First-principles data

r2SCAN run on orthorhombic La2Ag5Zn3 in Ibam finished: average Bader volume of La = 23.5 Å^3, average Bader volume of Ag = 22.4 Å^3, average Bader volume of Zn = 16.6 Å^3
r2SCAN run on triclinic K4ZrO4 in P-1 finished: average Bader volume of K = 20.9 Å^3, average Bader volume of Zr = 13.5 Å^3, average Bader volume of O = 20.9 Å^3
r2SCAN+rVV10 run on K2MnSb2Se6 in C2/m finished: average Bader volume of K = 22.5 Å^3, average Bader volume of Mn = 11.3 Å^3, average Bader volume of Sb = 20.9 Å^3, average Bader volume of Se = 34.9 Å^3
r2SCAN+rVV10 run on triclinic TaMo4S10 in P1 finished: average Bader volume of Ta = 12.0 Å^3, average Bader volume of Mo = 12.6 Å^3, average Bader volume of S = 20.9 Å^3
r2SCAN run on hexagonal SrPd2Pt3 in P6/mmm finished: average Bader volume of Sr = 17.2 Å^3, average Bader volume of Pd = 16.6 Å^3, average Bader volume of Pt = 20.2 Å^3
r2SCAN run on MgTi4InC2 in P-6m2 finished: average Bader volume of Mg = 12.3 Å^3, average Bader volume of Ti = 13.7 Å^3, average Bader volume of In = 25.6 Å^3, average Bader volume of C = 14.5 Å^3
r2SCAN run on monoclinic Au3ZnGa in P21/m finished: average Bader volume of Au = 20.4 Å^3, average Bader volume of Zn = 11.9 Å^3, average Bader volume of Ga = 13.6 Å^3
r2SCAN run on cubic TiRhIrCu in F-43m finished: average Bader volume of Ti = 8.6 Å^3, average Bader volume of Rh = 16.3 Å^3, average Bader volume of Ir = 19.2 Å^3, average Bader volume of Cu = 10.6 Å^3
r2SCAN+rVV10 run on tetragonal GdTe2 in P4/nmm finished: average Bader volume of Gd = 18.5 Å^3, average Bader volume of Te = 34.7 Å^3
r2SCAN run on orthorhombic ScZr5 in Cmmm finished: average Bader volume of Sc = 13.7 Å^3, average Bader volume of Zr = 25.3 Å^3
r2SCAN run on trigonal BaInSn in P3m1 finished: average Bader volume of Ba = 31.0 Å^3, average Bader volume of In = 35.2 Å^3, average Bader volume of Sn = 40.7 Å^3
r2SCAN run on hexagonal BaNi3Ge2 in P63/mmc finished: average Bader volume of Ba = 27.2 Å^3, average Bader volume of Ni = 13.5 Å^3, average Bader volume of Ge = 19.3 Å^3
r2SCAN run on tetragonal SrPtCuGe2 in I-4m2 finished: average Bader volume of Sr = 17.9 Å^3, average Bader volume of Pt = 23.9 Å^3, average Bader volume of Cu = 15.1 Å^3, average Bader volume of Ge = 19.7 Å^3
r2SCAN run on Au7In2SnBi2 in C2/m finished: average Bader volume of Au = 22.9 Å^3, average Bader volume of In = 22.3 Å^3, average Bader volume of Sn = 17.8 Å^3, average Bader volume of Bi = 27.8 Å^3
r2SCAN+U run on rhombohedral Sr7CaMnTi7O24 in R3m finished: average Bader volume of Sr = 15.4 Å^3, average Bader volume of Ca = 12.3 Å^3, average Bader volume of Mn = 6.6 Å^3, average Bader volume of Ti = 6.6 Å^3, average Bader volume of O = 12.4 Å^3
r2SCAN run on monoclinic Ga2SeS2 in Cc finished: average Bader volume of Ga = 13.3 Å^3, average Bader volume of Se = 31.4 Å^3, average Bader volume of S = 29.3 Å^3
r2SCAN run on tetragonal TiV8 in I4/mmm finished: average Bader volume of Ti = 11.4 Å^3, average Bader volume of V = 14.2 Å^3
r2SCAN run on Tl2AuF8 in C2/m finished: average Bader volume of Tl = 14.2 Å^3, average Bader volume of Au = 22.5 Å^3, average Bader volume of F = 13.2 Å^3
r2SCAN run on monoclinic BaMgBe2F8 in C2/m finished: average Bader volume of Ba = 24.9 Å^3, average Bader volume of Mg = 4.4 Å^3, average Bader volume of Be = 1.3 Å^3, average Bader volume of F = 15.7 Å^3
r2SCAN run on trigonal TaMoC in P3m1 finished: average Bader volume of Ta = 14.0 Å^3, average Bader volume of Mo = 15.3 Å^3, average Bader volume of C = 10.1 Å^3
r2SCAN run on tetragonal ScHfZrIn in P4/nmm finished: average Bader volume of Sc = 14.8 Å^3, average Bader volume of Hf = 20.9 Å^3, average Bader volume of Zr = 23.7 Å^3, average Bader volume of In = 30.1 Å^3
r2SCAN run on tetragonal TiZn in P4/mmm finished: average Bader volume of Ti = 12.2 Å^3, average Bader volume of Zn = 18.5 Å^3
r2SCAN+rVV10 run on monoclinic Rb2H2Te in C2/c finished: average Bader volume of Rb = 31.9 Å^3, average Bader volume of H = 10.9 Å^3, average Bader volume of Te = 65.2 Å^3
r2SCAN+rVV10 run on monoclinic C13H18O3 in P21 finished: average Bader volume of C = 9.1 Å^3, average Bader volume of H = 6.3 Å^3, average Bader volume of O = 14.0 Å^3